Computed values

Formula	Space group	Theory	Result
BiAlMg₁₄	Amm2	DFT (r2SCAN)	field gradient Vzz (Al) 1.90 ×10²¹ V/m²; field gradient's asymmetry (Al) 0.00; quadrupole coupling size (Al) 6.74 MHz; highest NQR line (Al) 2.02 MHz; field gradient Vzz (Bi) -11.4 ×10²¹ V/m²; field gradient's asymmetry (Bi) 0.46
ZrNiAl-type AlPdY	-	DFT (r2SCAN)	field gradient Vzz (Y) -2.50 ×10²¹ V/m²; field gradient's asymmetry (Y) 0.73; field gradient Vzz (Al) -1.01 ×10²¹ V/m²; field gradient's asymmetry (Al) 0.29; quadrupole coupling size (Al) 3.57 MHz; highest NQR line (Al) 1.05 MHz
MgPd5As	P4/mmm	DFT (r2SCAN)	field gradient Vzz (Mg) -0.11 ×10²¹ V/m²; field gradient's asymmetry (Mg) 0.00; quadrupole coupling size (Mg) 0.533 MHz; highest NQR line (Mg) 0.160 MHz; field gradient Vzz (As) 0.98 ×10²¹ V/m²; field gradient's asymmetry (As) 0.00
KRbAsCl₆	P312	r²SCAN+rVV10	field gradient Vzz (Cl) 22.2 ×10²¹ V/m²; field gradient's asymmetry (Cl) 0.09; quadrupole coupling size (Cl) 43.9 MHz; highest NQR line (Cl) 22.0 MHz
Mo₃CsBr₃Cl₄	P3̄1c	r²SCAN+U+rVV10	field gradient Vzz (Mo) -12.0 ×10²¹ V/m²; field gradient's asymmetry (Mo) 0.13; quadrupole coupling size (Mo) 6.38 MHz; highest NQR line (Mo) 1.91 MHz; field gradient Vzz (Br) 21.0 ×10²¹ V/m²; field gradient's asymmetry (Br) 0.21
PuMn₂Ba₂N₆	R3̄m	DFT (r2SCAN)	field gradient Vzz (Ba) 9.27 ×10²¹ V/m²; field gradient's asymmetry (Ba) 0.00; quadrupole coupling size (Ba) 52.9 MHz; highest NQR line (Ba) 26.5 MHz; field gradient Vzz (Mn) 6.49 ×10²¹ V/m²; field gradient's asymmetry (Mn) 0.00
HfNI	R-3m	r²SCAN+rVV10	field gradient Vzz (Hf) 3.02 ×10²¹ V/m²; field gradient's asymmetry (Hf) 0.00; quadrupole coupling size (Hf) 246 MHz; highest NQR line (Hf) 52.8 MHz; field gradient Vzz (N) -1.43 ×10²¹ V/m²; field gradient's asymmetry (N) 0.00
PuTh₃Sr₃N₈	R3̄m	DFT (r2SCAN)	field gradient Vzz (Sr) -7.99 ×10²¹ V/m²; field gradient's asymmetry (Sr) 0.56; quadrupole coupling size (Sr) 58.9 MHz; highest NQR line (Sr) 9.57 MHz; field gradient Vzz (Th) 55.9 ×10²¹ V/m²; field gradient's asymmetry (Th) 0.45